Calculated properties

## trigonal HfNbAlC [P-3m1, trigonal], (11-20) surface, film thickness 4.8 Å
GGA-PBE results
vacuum work function: 3.7 eV

## monoclinic Zr2TiPtSi4 [Pm, monoclinic]
r²SCAN results
remark: doubtful: the average over energy may be far from the value at the Fermi level itself, and can even change the other way
DOS within ~0.4 eV of E_F: 0.473 states/eV per atom